First-principles data

Compound	Symmetry	System	Functional	Remark	Result
hydroxylated m-HfO2(-111) (2.3 terminal OH nm⁻², 2.3 bridging OH nm⁻²)	-	reaction CoCp(CO)2 → Co(C5H5)(CO)* + CO (neutral ligand's displacement), 1.31 nm² surface cell	RPBE//r2SCAN+rVV10	not checked against measurements; a spin crossing wasn't calculated; its electronic state is in doubt; the barrier may be largely the molecule's release from another site	activation barrier relative to the adsorbed state 1.38 eV; transition-state energy relative to the separated reactants 1.85 eV; reverse reaction barrier relative to the adsorbed product state 0.19 eV
B2Nb	P6/mmm	interstitial Ir diffusion	r2SCAN meta-GGA	-	QTAIM (Bader) net atomic charge of Ir at the saddle point -0.90 e; μ(Ir) at the transition state 0 μB; transition-state relaxation volume 27.5 Å^3; nearest iridium-boron distance at the transition state 2.10 angstrom; nearest iridium-niobium distance at the transition state 2.23 angstrom
gaseous Ir(MeCp)	-	name: (methylcyclopentadienyl)iridium	G0W0@ωB97X-D3(BJ)//ωB97X-D3(BJ)	not checked against measurements	binding energy of occupied level 13, counted from the highest, with levels of like energy grouped 13.9 eV; binding energy of occupied level 14, counted from the highest, with levels of like energy grouped 14.1 eV; binding energy of occupied level 15, counted from the highest, with levels of like energy grouped 14.6 eV; binding energy of occupied level 16, counted from the highest, with levels of like energy grouped 14.7 eV; binding energy of occupied level 17, counted from the highest, with levels of like energy grouped 16.9 eV; binding energy of occupied level 18, counted from the highest, with levels of like energy grouped 17.7 eV
Σ3 (111)/[1-10] symmetric tilt boundary in face-centred cubic Au	-	pulled along its normal at 0 K with the lateral lattice held, 12-site bicrystal 2.9 Å across at its narrowest with boundaries 14 Å apart, 450 eV cutoff, strain counted from the clean bicrystal's length	r2SCAN meta-GGA	a rearranged structure's, as it gave way in part first, so it may depend much on the loading steps	interatomic distance of the Au-Au pair the load elongates most, at the ideal strength point 4.24 angstrom; largest pore radius at the highest stress, measured to nuclear positions 2.2 angstrom; max. lateral slip, neighbouring atoms, at peak stress 1.8 angstrom
wet-etch intermediate for aqueous cleavage of the In-As bond in In(OH)2(H2O)-AsH2, a cluster model of InAs, by water	-	6 further explicit waters, in pure water, hydrolysis; at this point: with the bond whole and no new group other than water on the metal	B3LYP-D4/C-PCM	-	In–As_LG distance (LG: leaving group) 2.807 angstrom
GaN(0001), with three F for every four top Ga atoms	-	ligand transfer F* + SiHCl(CH3)2 → Cl* + SiHF(CH3)2, which hands Cl to a top Ga atom (originally bonded to 3 N and 3 F), 1.40 nm² cell	r2SCAN+rVV10	the polar slab has an unscreened field	ΔE_ZPE for the barrier measured from the adsorbed state 0.01 eV; zero-point correction to the apparent activation barrier, measured from the separated reactants 0.01 eV; zero-point energy change upon adsorption prior to reaction -0.01 eV
non-crystalline In–Ga–Zn oxide with [In]:[Ga]:[Zn] = 2:3:1	-	In atom (bonded to 6 O at 2.13 to 2.29 Å), defect-free, melt-quenched sample 6	r2SCAN meta-GGA	such values missed their lab check, which had only other elements; a learned potential made the glass	¹¹⁵In quadrupole coupling C_Q (eQV_zz/h) 97 MHz; quadrupolar asymmetry 0.50
diamond cubic Si	-	Sb on a lattice site complexed with Te on a lattice site, charge 0, spin 1/2, about C3v symmetry, nucleus: Te with 3 Si at 2.56 to 2.57 Å and 1 Sb at 3.25 Å, part of the defect, 2.56 Å from the atom with the most spin	PBEsol on HSE06 geometries	the cell is far too small for this state	spin density integrated over the atom's Voronoi cell 0.029 electrons
ZnTe (F-43m) with Na on 3.12% of the Zn sites (5.6×10²⁰ cm⁻³)	-	periodic array of neutral dopants, at the undoped r2SCAN+rVV10 lattice, no spin-orbit coupling	LAK on r2SCAN geometries	the same calculation in HSE06 missed its lab check	Burstein–Moss shift ΔEBM (undoped host, rigid bands, same hole concentration) 0.291 eV; plasma effective mass of holes (undoped host, rigid bands, same carrier density) 0.528 mₑ; unscreened intraband plasma energy ħω_p of the dopant-free host with the Fermi level rigidly shifted to the same hole density 1.21 eV
the gas-phase protolysis SiH2I2 + CH3C(O)OH → SiHI2OC(CH3)(O) + H2	-	-	transition-state theory with Eckart tunneling on ωB97M-V//ωB97X-D3(BJ)	this method missed its lab check on rates	log10(k∞/cm³ molecule⁻¹ s⁻¹) at 100 °C -26.0; log10(k∞/cm³ molecule⁻¹ s⁻¹) at 200 °C -23.8; log10(k∞/cm³ molecule⁻¹ s⁻¹) at 300 °C -22.3; log10(k∞/cm³ molecule⁻¹ s⁻¹) at 400 °C -21.3
Co diffusion along the Cu(111)/Si-terminated 3C-SiC(111) coincidence interface	-	13:9 coincidence cell, rotation angle 13.9°, SiC strained by -1.4% and -1.4%	RPBE	the same calculation in r2SCAN missed its lab check; an idealized interface	ΔE_seg (reference: most stable solute site in bulk Cu, negative = segregation favored) -0.40 eV
CW	P-6m2	Cl interstitial, kick-out configuration with Cl on the C site, in equilibrium with 1 bar Cl2, provided no compound precipitates	r2SCAN meta-GGA	not checked against measurements; the small cell strains the interstitial, raising its energy	base-10 logarithm of the solid solubility of chlorine at 100 °C in atoms per matrix atom -120.9; base-10 logarithm of the solid solubility of chlorine at 400 °C in atoms per matrix atom -69.1; base-10 logarithm of the solid solubility of chlorine at 800 °C in atoms per matrix atom -45.0
SiO2(101) (α-cristobalite, 4.9 single silanols/nm²)	-	reaction O-H* + SiCl4 + MeNH2 → O-SiCl3* + MeNH2·HCl (first ligand exchange), 1.63 nm² supercell	rev-vdW-DF2//r2SCAN+rVV10	not checked against measurements	E_coads of both molecules prior to reaction, negative for binding -1.30 eV; ΔE_rxn (separated reactants → separated products) -0.82 eV; overall reaction energy at the most favourable site found (isolated reactants → isolated products) -1.04 eV; ΔE_rxn from separated reactants to products still adsorbed on the surface -2.33 eV; desorption energy E_des of the gaseous product 1.51 eV
(111) face of copper, initially clean, with 9.1 Cl per nm² added	-	one impact of a neutral 50 eV Ar atom, incident along the normal, aimed at a point 0.1 Å from the highest atom, which is Cl, on a line that passes 0.11 Å from Cl 1.6 Å above the top and 1.10 Å from Cu 0.4 Å below the top, slab at 0 K	r2SCAN+rVV10 on r2SCAN geometries	not checked against measurements; the adsorbed layer starts crowded, so much of this may come from its strain's release; collision chains can meet their periodic images in this cell; a longer run might end differently; one trajectory, not a mean	net energy change of the relaxed slab plus any departed species at rest, relative to the pristine slab and the free projectile 0.25 eV
wurtzite AlN	P63mc	S on N's site next to Sc on Al's site, charge 0, spin 1/2, about Cs symmetry, nucleus: Sc with 4 N at 2.05 to 2.46 Å and 1 S at 2.39 Å, part of the defect and with the most spin	HSE06 hybrid DFT	transition-metal guests' couplings missed their lab check; the orbital term is left out, and may be large	isotropic component of the ⁴⁵Sc hyperfine interaction -69.0 MHz; ⁴⁵Sc dipolar hyperfine coupling constant T (A∥ = a_iso + 2T) -24.4 MHz
reaction SiHCl3* → SiHCl2* + Cl* on Ni-terminated δ-Ni2Si(100) (axes b < a < c) precovered with 5.7 Cl per nm²	-	surface cell area 1.05 nm²	harmonic transition-state theory on optB88-vdW//rev-vdW-DF2	the same calculation in rev-vdW-DF2 missed its lab check on clean surfaces' barriers; the barrier may be too high, as the path starts above the reactants' lowest state	log10(kf/s⁻¹) at 200 °C 3.0; log10(kf/s⁻¹) at 300 °C 4.6; log10(kf/s⁻¹) at 400 °C 5.7; log10 γ (reaction probability per gas-phase collision with the surface, no blocking by the layer, 300 °C) -4.1
cubic BAs	F-43m	interstitial H, net spin 0 μB at charge +1 and 1 μB at charge 0	HISS	such values missed their lab check	photon energy of vertical emission on electron capture at charge +1, if radiative 1.01 eV; vertical photoionization energy for electron emission from charge state 0 1.59 eV; vertical emission energy for recombination of a valence band hole with the defect in charge state 0 0.56 eV; vertical photoionisation energy for hole release from charge state +1 1.14 eV
In-Zn-O in the amorphous phase (In:Zn at. ratio 5:1)	-	In atom (bonded to 5 O at 2.04 to 2.18 Å), defect-free, melt-quenched sample 5	HSE06 on r2SCAN geometries	such values missed their lab check, which had only other elements; a learned potential made the glass	¹¹⁵In quadrupole coupling C_Q (eQV_zz/h) 175 MHz
F⁻ attack on SiH2(OH)-H in water with cleavage of the Si–H bond	-	microsolvated by 3 extra waters, 1 mol/L etchant, associative route, not the most favorable path found	ωB97M-V/SMD//B3LYP-D4	this method missed its lab check	maximum Gibbs energy rise from the reactants or any minimum to a later transition state at 25 °C 87.7 kJ/mol
Ga-Zn-O in the amorphous phase (Ga:Zn at. ratio 5:1)	-	O atom (bonded to 2 Ga and 1 Zn; 2.90 Å from the defect) at an O vacancy (charge +2; the missing O was bonded to 3 Ga; nearest metals Ga at 1.9 Å, Ga at 2.6 Å, Ga at 2.8 Å, Ga at 3.0 Å and Ga at 3.0 Å)	LAK on r2SCAN geometries	such values missed their lab check; a learned potential made the glass; includes a lasting rearrangement of the glass; the sign means little, as η is near 1	C_Q(¹⁷O) 4.89 MHz
gas-phase proton-transfer reaction BCl2NH2 + NH3 → BCl(NH2)2 + HCl	-	-	CCSD(T)//ωB97X-D3(BJ)	the same calculation in ωB97M-V missed its lab check on activation energies	singlet TS enthalpy relative to isolated reactants (T = 298 K) 40.2 kJ/mol
added iridium atom in amorphous silicon oxycarbide with 9% C and no H	-	charge state 0, averaged over cells	PBEsol on r2SCAN geometries	not checked against measurements; the glass is a bond-switching model	effective migration barrier over 10 Å, measured from the lowest site 2.47 eV
In-Zn-O in the amorphous phase (In:Zn at. ratio 1:2)	-	Zn atom (bonded to 4 O; to 5 O without the defect; 2.65 Å from the defect) at interstitial H (charge -1; as a hydroxyl; nearest metals Zn at 2.5 Å, Zn at 2.6 Å, Zn at 2.6 Å, In at 2.7 Å and In at 2.7 Å)	r2SCAN meta-GGA	such values missed their lab check; a learned potential made the glass; it may ionize in a larger cell; metals trap two of the electrons, and in HSE06 such forms are almost never as stable as charge +1; includes a lasting rearrangement of the glass	C_Q (e²qQ/h) of ⁶⁷Zn 19.7 MHz; quadrupolar asymmetry 0.82
short-circuited Au(111)/HfO2(001)/Au(111) capacitor with a polar Pca2_1 film	-	8 cation layers thick, fcc Au strained to match the film, abrupt interfaces, single domain, polarization referenced to cubic fluorite	r2SCAN+rVV10	this method missed its lab check; an electrode reconstructed; includes any change in the interface's bonding	ferroelectric modulation of the electron barrier height (polarisation away from minus towards the electrode) -0.16 eV; effective interfacial screening length -0.012 angstrom